DFT results

## oxygen vacancy with incorporated nitrogen near the interface of amorphous SiO2 on amorphous InGaZnO4, model 2, z = 0.5 Å into amorphous InGaZnO4, with z = 0 at interface 1
TASK results
remark: one site in one model; shallow levels aren't counted; the passivant doesn't stay bonded at the defect; includes a wider rearrangement of the stack; a more oxidized form may be more stable; a charge that is stable in HSE06 wasn't tried in r2SCAN
most stable defect charge state with the Fermi energy at the amorphous InGaZnO4 valence-band edge: 5 e